{"formula": "TiHfTaSe6", "sg": "#156", "case": "neutral Se vacancy (site 4 of 6), 36-atom supercell, elemental reference states", "xc": "rVV10", "formation enthalpy [eV]": 2.40}
{"formula": "Sc3Hf5N8", "sg": "#166", "case": "neutral Sc vacancy, 32-atom supercell, elemental reference states", "xc": "MACE-MPA-0 (machine-learned potential)", "formation enthalpy [eV]": 3.23}
{"formula": "Al2S2ClBr", "sg": "#8", "case": "neutral S vacancy (site 2 of 2), 36-atom supercell, elemental reference states", "xc": "rVV10", "formation enthalpy [eV]": 3.84}
{"formula": "La3Sb2S", "sg": "#164", "case": "neutral S vacancy, 24-atom supercell, elemental reference states", "xc": "GGA-PBEsol", "formation enthalpy [eV]": 4.93}
{"formula": "Mg14GaSn", "sg": "#187", "case": "neutral Sn-on-Mg antisite defect (next to 1 Ga, 10 Mg and 1 Sn), 32-atom supercell, elemental reference states", "xc": "r²SCAN", "formation enthalpy [eV]": -0.18}
{"formula": "RhAuCu4", "sg": "#216", "case": "neutral Cu vacancy, 24-atom supercell, elemental reference states", "xc": "r²SCAN", "formation enthalpy [eV]": 0.48}
{"formula": "Ga6AlSb7", "sg": "#1", "case": "neutral Ga-on-Sb antisite defect (site 2 of 7), 28-atom supercell, elemental reference states", "xc": "HSE", "remark": "doubtful: it includes the strain energy of another functional's geometry", "formation enthalpy [eV]": 1.88}
{"formula": "CrPt6Sb", "sg": "#123", "case": "neutral Cr-on-Sb antisite defect, 32-atom supercell, elemental reference states", "xc": "r²SCAN", "formation enthalpy [eV]": -0.70}
{"formula": "LiSr3TaO6", "sg": "#167", "case": "neutral Ta-on-Li antisite defect, 44-atom supercell, elemental reference states", "xc": "r²SCAN", "remark": "doubtful: it includes the strain energy of another functional's geometry", "formation enthalpy [eV]": 4.05}
{"formula": "Hf3ZrS2Se6", "sg": "#1", "case": "neutral Hf vacancy (next to 2 S and 4 Se), 36-atom supercell, elemental reference states", "xc": "rVV10", "remark": "doubtful: it relaxed to a cell whose proportions differ from the given one's by over 8%", "formation enthalpy [eV]": 6.52}
{"formula": "YSc4AlN6", "sg": "#12", "case": "neutral Al-on-Sc antisite defect (site 2 of 2), 36-atom supercell, elemental reference states", "xc": "LDA", "remark": "doubtful: it includes the strain energy of another functional's geometry", "formation enthalpy [eV]": 2.13}
{"formula": "Zr6NO", "sg": "P-31c", "case": "neutral N vacancy, 32-atom cell, from the pure elements", "xc": "r²SCAN", "formation enthalpy [eV]": 4.14}
{"formula": "Y2Sc4O9", "sg": "#8", "case": "neutral O self-interstitial, 30-atom supercell, elemental reference states", "xc": "r²SCAN", "formation enthalpy [eV]": 1.12}
{"formula": "LaPdGeP", "sg": "P4/nmm", "case": "neutral La vacancy, 32-atom cell, from the pure elements", "xc": "optB88-vdW", "formation enthalpy [eV]": 4.97}
{"formula": "K3Ta2FeO9", "sg": "#164", "case": "neutral O vacancy (next to 1 Fe and 1 Ta), 30-atom supercell, elemental reference states", "xc": "GGA-PBEsol", "formation enthalpy [eV]": 1.45}
{"formula": "Ti6PtNiSi8", "sg": "#6", "case": "neutral Ni-on-Si antisite defect (site 7 of 8), 32-atom supercell, elemental reference states", "xc": "LDA", "remark": "doubtful: it includes the strain energy of another functional's geometry", "formation enthalpy [eV]": 0.13}
{"formula": "LaCu5", "sg": "#216", "case": "neutral Cu vacancy (16-fold site), La-rich environment, 24 atoms per supercell", "xc": "SevenNet-l3i5 (machine-learned potential)", "formation enthalpy [eV]": 0.25}
{"formula": "Sr2ScRuO6", "sg": "R-3", "case": "neutral Sc-on-Sr antisite, 30-atom cell, from the pure elements", "xc": "r²SCAN+D3(BJ)", "remark": "not the ground state; doubtful: it includes the strain energy of another functional's geometry", "formation enthalpy [eV]": -0.34}
{"formula": "Ta4NbWP6", "sg": "Imm2", "case": "neutral P vacancy (next to 2 Nb, 3 Ta and 1 W), 36-atom cell, from the pure elements", "xc": "GGA-PBEsol", "formation enthalpy [eV]": 4.48}
{"formula": "Ti2Ga5", "sg": "#127", "case": "neutral Ga-on-Ti antisite defect, Ga-rich environment, 42 atoms per supercell", "xc": "r²SCAN+SOC", "formation enthalpy [eV]": 0.27}
{"formula": "Ti5TaSb2", "sg": "P-4m2", "case": "neutral Ti-on-Ta antisite, 32-atom cell, from the pure elements", "xc": "MS-B86bl", "remark": "doubtful: it includes the strain energy of another functional's geometry", "formation enthalpy [eV]": -0.43}
{"formula": "Y6CuBi2", "sg": "#157", "case": "neutral Bi self-interstitial, 27-atom supercell, elemental reference states", "xc": "GGA-PBEsol", "formation enthalpy [eV]": -0.55}
{"formula": "CdHgSSe", "sg": "#31", "case": "neutral Hg-on-Cd antisite defect, 32-atom supercell, elemental reference states", "xc": "GGA-PBEsol", "formation enthalpy [eV]": 0.77}
{"formula": "TiNbCN", "sg": "P4mm", "case": "neutral Ti vacancy (next to 5 C and 1 N), 32-atom cell, from the pure elements", "xc": "OFR2", "remark": "doubtful: it includes the strain energy of another functional's geometry", "formation enthalpy [eV]": 4.74}